Computed values

Task: estimate the rev-vdW-DF2 result for the band of the bend of OH bonded to Si (mixed with the Si-O stretch of OH bonded to Si; motion of the slab's own bonds; 2 modes per cell) at the reacting site before the step O-H* + Mo(NMe2)4 → O-Mo(NMe2)3* + HNMe2 on α-cristobalite SiO$_2$(101) surface with 4.9 single silanol groups per nm² (1.6 nm² surface cell) (remark: such values missed their lab check in r2SCAN+rVV10).
Answer: intensity-weighted band center in the harmonic approximation 976 cm-1